First-principles data

DD-r2SCANH predicts that Sr3CaZr4O12 (space group Pm) has an optical absorption threshold at 10 per micron of 6.611 eV, a reflectivity at 589 nm of 10.29 %, an index of refraction at 589 nm of 1.944, a k at 589 nm of 0.000, an index of refraction at 193 nm of 2.544 and a k at 193 nm of 0.057. EV93 gives rocksalt PbSe an optical absorption threshold at 10 per micron of 1.735 eV, a reflectivity at 589 nm of 49.59 %, an index of refraction at 589 nm of 5.462, a k at 589 nm of 1.260, an index of refraction at 193 nm of 0.818 and a k at 193 nm of 1.296. When it is measured, the refractive index is 4.6 (at 3000 nm). r2SCAN gives MgSn2O3 (space group C2/m) an optical absorption threshold at 10 per micron of 2.649 eV, a reflectivity at 589 nm of 19.89 %, an index of refraction at 589 nm of 2.610, a k at 589 nm of 0.001, an index of refraction at 193 nm of 1.647 and a k at 193 nm of 1.202. r2SCAN gives gold silver sulfide (AuAgS<sub>4</sub>) (space group P2/c, No. 13) an optical absorption threshold at 10 per micron of 1.133 eV, a reflectivity at 589 nm of 38.36 %, an index of refraction at 589 nm of 2.501, a k at 589 nm of 1.993, an index of refraction at 193 nm of 2.015 and a k at 193 nm of 1.494. rSCAN predicts that strontium zirconium oxide (SrZrO<sub>3</sub>) (space group Pnma, No. 62) has an optical absorption threshold at 10 per micron of 4.767 eV, a reflectivity at 589 nm of 12.78 %, an index of refraction at 589 nm of 2.113, a k at 589 nm of 0.000, an index of refraction at 193 nm of 2.445 and a k at 193 nm of 1.057. HSE06 predicts that SnPb<sub>5</sub>S<sub>3</sub>Te<sub>2</sub>Se (space group Cm, No. 8) has an optical absorption threshold at 10 per micron of 1.677 eV, a reflectivity at 589 nm of 49.79 %, an index of refraction at 589 nm of 5.454, a k at 589 nm of 1.340, an index of refraction at 193 nm of 0.952 and a k at 193 nm of 1.656. r2SCAN gives BaIn2O4 (space group P21/m) an optical absorption threshold at 10 per micron of 3.920 eV, a reflectivity at 589 nm of 11.61 %, an index of refraction at 589 nm of 2.034, a k at 589 nm of 0.000, an index of refraction at 193 nm of 2.045 and a k at 193 nm of 0.604. PBEsol predicts that Mg4S3Te (space group P-4m2) has an optical absorption threshold at 10 per micron of 3.903 eV, a reflectivity at 589 nm of 17.25 %, an index of refraction at 589 nm of 2.421, a k at 589 nm of 0.025, an index of refraction at 193 nm of 2.187 and a k at 193 nm of 1.923. mBJ predicts that yttrium scandium tantalum oxide (YScTa<sub>2</sub>O<sub>8</sub>) (space group P2, No. 3) has an optical absorption threshold at 10 per micron of 5.643 eV, a reflectivity at 589 nm of 11.67 %, an index of refraction at 589 nm of 2.037, a k at 589 nm of 0.000, an index of refraction at 193 nm of 2.815 and a k at 193 nm of 0.991. PBEsol predicts that ordered Sn<sub>0.125</sub>Ge<sub>0.25</sub>Si<sub>0.625</sub> (space group I-42m, No. 121) has an optical absorption threshold at 10 per micron of 1.914 eV, a reflectivity at 589 nm of 48.31 %, an index of refraction at 589 nm of 5.399, a k at 589 nm of 0.911, an index of refraction at 193 nm of 0.761 and a k at 193 nm of 2.432. DD-r2SCANH predicts that LiNbO3-type MgTiO<sub>3</sub> has an optical absorption threshold at 10 per micron of 5.897 eV, a reflectivity at 589 nm of 12.00 %, an index of refraction at 589 nm of 2.060, a k at 589 nm of 0.000, an index of refraction at 193 nm of 3.112 and a k at 193 nm of 1.018. In experiments on MgTiO3 (geikielite (hexagonal), R-3), the refractive index is 2.19 (mean index). PBEsol predicts that indium tin oxide (In<sub>4</sub>Sn<sub>3</sub>O<sub>12</sub>) (space group P1, No. 1) has an optical absorption threshold at 10 per micron of 3.022 eV, a reflectivity at 589 nm of 17.25 %, an index of refraction at 589 nm of 2.401, a k at 589 nm of 0.198, an index of refraction at 193 nm of 2.168 and a k at 193 nm of 0.753. r2SCAN predicts that BaAl2B2O7 (space group R32) has an optical absorption threshold at 10 per micron of 6.945 eV, a reflectivity at 589 nm of 4.985 %, an index of refraction at 589 nm of 1.575, a k at 589 nm of 0.000, an index of refraction at 193 nm of 1.828 and a k at 193 nm of 0.044. TASK gives a neutral Ge-on-Sn antisite in HfSn2GeO8 (space group Immm) (24-atom cell) an optical absorption threshold at 10 per micron of 5.205 eV, a reflectivity at 589 nm of 10.03 %, an index of refraction at 589 nm of 1.927, a k at 589 nm of 0.000, an index of refraction at 193 nm of 2.186 and a k at 193 nm of 0.414. HSE06 gives CsLiGeF<sub>6</sub> (space group C2, No. 5) an optical absorption threshold at 10 per micron of 9.342 eV, a reflectivity at 589 nm of 2.582 %, an index of refraction at 589 nm of 1.383, a k at 589 nm of 0.000, an index of refraction at 193 nm of 1.449 and a k at 193 nm of 0.000. PBEsol predicts that BaTiAsPO<sub>8</sub> (space group P3, No. 143) has an optical absorption threshold at 10 per micron of 3.249 eV, a reflectivity at 589 nm of 13.66 %, an index of refraction at 589 nm of 2.172, a k at 589 nm of 0.000, an index of refraction at 193 nm of 1.871 and a k at 193 nm of 0.704.